Calculated properties

Crystal; Space group; System; Theory; Result
SrScPd2Al; I-4m2; Pb substituting for Al, 1 in 5; r2SCAN; "cell parameter a 4.314 Å; c-axis lattice parameter 11.89 Å; average distance from the dopant site to its 4 nearest neighbors 2.868 Å; relative change in mean atomic volume 1.720 %"
BaTiO3; P2_1/m, No. 11; Y substituting for Ba (Y_Ba), 1 in 6; HSE06; "cell parameter a 5.668 Å; b lattice parameter 5.349 Å; c-axis lattice parameter 6.637 Å; average distance from the dopant site to its 5 nearest neighbors 2.220 Å; relative change in mean atomic volume -2.271 %"
CsCuBr3; I4/mmm, No. 139; -; r2SCAN; "cell parameter a 7.449 Å; c-axis lattice parameter 11.16 Å; D_calc 4.677 g/cm3; average distance from each atom to its closest neighbor 2.637 Å; minimum interatomic distance 2.309 Å"
Ti6Ru5Ir; Immm, No. 71; Mn substituting for Ti (Mn_Ti) (next to 2 Ir and 6 Ru), 1 in 12; r2SCAN; "cell parameter a 4.333 Å; b lattice parameter 6.136 Å; c-axis lattice parameter 13.03 Å; average distance from the dopant site to its 8 nearest neighbors 2.696 Å; relative change in mean atomic volume -0.117 %"